When C<sub>12</sub>H<sub>10</sub>Dy<sub>2</sub>O<sub>16</sub> (space group No. 2) is calculated with r2SCAN+rVV10 shifted to the HSE06 gap, the n<sub>∞</sub> is 1.73, the high-frequency dielectric constant is 2.99, the real part of the complex refractive index at 589 nm is 1.76, the long-wavelength refractive-index anisotropy is 0.193, the optical birefringence at 589 nm is 0.219 and the Abbe's number is 30.